Simulation summary

- WS2, free-standing 2D crystal, both in-plane lattice constants changed by +2%: GFN1-xTB (tight binding) strain energy per atom 9.964 meV per atom, average in-plane stress (tensile positive) 2.583 N/m
- alpha-GeTe [R3m, #160], under biaxial strain of +3% in the (0001) plane: PBEsol strain energy per atom 13.63 meV per atom, mean in-plane stress (negative in compression) 2.735 GPa
- GeBi2Sb2Se7 [P3m1, #156], under biaxial strain of +1% in the (0001) plane: LDA strain energy per atom 1.549 meV per atom, mean in-plane stress (negative in compression) 0.976 GPa
- Li6NBr3 [I4/m, #87], uniaxial strain ∥ [100]: -4.5%: PBE strain energy per atom 3.883 meV per atom, σ (uniaxial, tension positive) -1.440 GPa
- Ti2MoIrSi4 [Pm, #6], under biaxial strain of -4.5% in the (001) plane: PBE strain energy per atom 42.17 meV per atom, mean in-plane stress (negative in compression) -10.34 GPa
- MoSnO4 [Cmmm, #65], +3.6% [010]/[100] shear strain: SevenNet-l3i5 (machine-learned potential) strain energy per atom 1.593 meV per atom, shear stress τ 1.147 GPa
- GaAl2N3 [P-3m1, #164], under biaxial strain of +1.2% in the (10-10) plane: PET-OMAD-S (machine-learned potential) strain energy per atom 4.531 meV per atom, mean in-plane stress (negative in compression) 6.821 GPa
- Pb2ZrTiO6 [Pmm2, #25], under biaxial strain of +2% in the (010) plane: LDA strain energy per atom 6.645 meV per atom, mean in-plane stress (negative in compression) 3.861 GPa
- Co2Ni2GeSi3 [Pm, #6], -1.5% biaxial (001) strain at constant perpendicular cell length: GFN1-xTB (tight binding) strain energy per atom 5.270 meV per atom, mean in-plane stress (negative in compression) -4.728 GPa
- WMoS2Se2 [P-6m2, #187], uniaxial strain ∥ [1-100]: +1%: PET-OMat-S+D3(BJ) (machine-learned potential) strain energy per atom 1.081 meV per atom, σ (uniaxial, tension positive) 1.850 GPa
- Pb4SnSe5 [I4/mmm, #139], under biaxial strain of +1.6% in the (001) plane: r2SCAN strain energy per atom 5.956 meV per atom, mean in-plane stress (negative in compression) 2.006 GPa
- WMoO6 [Pmma, #51], under biaxial strain of -2% in the (100) plane: PET-OMat-S (machine-learned potential) strain energy per atom 16.04 meV per atom, mean in-plane stress (negative in compression) -9.604 GPa
- TiSiC2 [P3m1, #156], under biaxial strain of +1.6% in the (11-20) plane: LDA strain energy per atom 5.560 meV per atom, mean in-plane stress (negative in compression) 5.042 GPa
- Pd2TeSeS2, free-standing 2D crystal, both in-plane lattice constants changed by +1%: PBEsol (remark: doubtful: it includes the strain energy of another functional's geometry) strain energy per atom 6.591 meV per atom
- zinc-blende SiGe [F-43m], -1.6% biaxial strain in the (001) plane: Tersoff (force field) strain energy per atom 5.332 meV per atom, mean in-plane stress (negative in compression) -2.544 GPa
- low cristobalite (SiO2), uniaxial strain ∥ [001]: +1%: Tersoff (force field) strain energy per atom 0.223 meV per atom, σ (uniaxial, tension positive) 0.477 GPa
- ε-Hf3N2, under biaxial strain of -1% in the (0001) plane: SevenNet-l3i5 (machine-learned potential) strain energy per atom 3.113 meV per atom, mean in-plane stress (negative in compression) -3.641 GPa
- Ga3Al2As3Sb2 [I-4m2, #119], uniaxial strain ∥ [110]: +0.75%: PBE strain energy per atom 0.280 meV per atom, σ (uniaxial, tension positive) 0.492 GPa
- 14H-SiC, uniaxial strain ∥ [1-100]: -0.8%: EDIP (force field) strain energy per atom 0.804 meV per atom, σ (uniaxial, tension positive) -3.111 GPa
- Ga7AlP6Sb2 [Pm], -3% biaxial strain in the (001) plane: GFN1-xTB (tight binding) strain energy per atom 15.95 meV per atom, mean in-plane stress (negative in compression) -3.713 GPa
- Ga2TeSe [P-3m1, #164], under biaxial strain of +2.4% in the (0001) plane: PET-OMAD-S+D3(BJ) (machine-learned potential) strain energy per atom 8.897 meV per atom, mean in-plane stress (negative in compression) 2.205 GPa
- Sc5GaN6 [P4/mmm, #123], +2% biaxial (001) strain at constant perpendicular cell length: PBEsol (remark: doubtful) strain energy per atom 12.49 meV per atom
- SnSi4C5 [I-4m2, #119], under biaxial strain of -1.5% in the (100) plane: PBE strain energy per atom 8.062 meV per atom, mean in-plane stress (negative in compression) -7.521 GPa
- B2 RbBr, +2.25% strain along [110], no Poisson relaxation: PBE strain energy per atom 1.251 meV per atom, σ (uniaxial, tension positive) 0.466 GPa
- CoNi7Ge4Si4 [Pm, #6], +2% biaxial (010) strain at constant perpendicular cell length: SevenNet-0 (machine-learned potential) strain energy per atom 9.650 meV per atom, mean in-plane stress (negative in compression) 5.781 GPa
- Ge3Si3N8 [Pm, #6], +2% strain along [001], no Poisson relaxation: MACE-MPA-0 (machine-learned potential) strain energy per atom 4.686 meV per atom, σ (uniaxial, tension positive) 6.373 GPa
- Mg3ZnO4 [R-3m, #166], under biaxial strain of -1.5% in the (10-10) plane: PBEsol strain energy per atom 5.272 meV per atom
- Ga3AsP2O12 [C2, #5], under biaxial strain of +1.6% in the (100) plane: PBEsol strain energy per atom 1.621 meV per atom, mean in-plane stress (negative in compression) 1.216 GPa
- SrCaRu2O6 [Amm2, #38], uniaxial strain ∥ [010]: -2%: MACE-MPA-0 (machine-learned potential) strain energy per atom 3.355 meV per atom, σ (uniaxial, tension positive) -4.314 GPa
- MgPbZr2S6 [Pmm2, #25], under biaxial strain of +1% in the (100) plane: PET-OMAD-S (machine-learned potential) strain energy per atom 0.980 meV per atom, mean in-plane stress (negative in compression) 0.618 GPa
- TaNO [C2/m, #12], under biaxial strain of +0.8% in the (001) plane: PET-OMAD-S (machine-learned potential) strain energy per atom 2.584 meV per atom, mean in-plane stress (negative in compression) 3.813 GPa
- WMo [Cmmm], +1.5% biaxial strain in the (010) plane, other dimensions held: LAK (remark: doubtful) strain energy per atom 13.54 meV per atom